Q: What does HSE give for Be on Si's site next to P on C's site in 4H-SiC (P63mc) (4H polytype, charge 0, spin 1/2, on the hexagonal site of Si and the quasi-cubic site of C, about C1 symmetry, nucleus: C with 1 Be at 1.81 Å and 3 Si at 1.85 to 1.86 Å, 3.0 Å from the atom with the most spin)?
A: The principal ¹³C hyperfine value (smallest in size) is 0.11 MHz, the principal ¹³C hyperfine value (middle in size) is 0.74 MHz, the principal ¹³C hyperfine value (largest in size) is 19.0 MHz and the core-polarization part of the isotropic ¹³C hyperfine coupling is -6.83 MHz.